Simulation summary

Fe7Ir2 (P-3m1) by DFT-r2SCAN => theoretical density 11.34 g/cm3, decomposition energy ΔEd (compound minus competing phases) 7 meV/atom, atomisation energy per atom 5.35 eV per atom, DOS(EF) 0.33 per eV per atom
Sc6Ni8Ir8Si7 (Fm-3m), (111) slab, non-spin-polarized by DFT-r2SCAN => surface energy σ 1.9 J m⁻²
HfFeP (Pnma), (101) slab, non-spin-polarized by DFT-PBEsol => work function φ 3.7 eV
AcPtPO (I4/mmm), non-spin-polarized by r2SCAN+rVV10 => theoretical density 10.49 g/cm3, atomisation energy per atom 6.20 eV per atom, DOS(EF) 0.422 per eV per atom